Calculated properties

compound & case & theory & remark & out-of-plane IR intensity per cell [km/mol] \\
\hline
low-cristobalite SiO$_2$(101) (single-silanol coverage: 4.9 nm⁻²) & band of the bend of OH bonded to Si (mixed with the Si-O stretch of OH bonded to Si; 2 modes per cell) at the reacting site before the step O-SiMe3* + InMe3 → O-InMe2* + SiMe4 (earlier: SiMe3(NMe2) binds at O-H and loses NMe2 as HNMe2), 1.6 nm² cell & rev-vdW-DF2 & not checked against measurements & 210 \\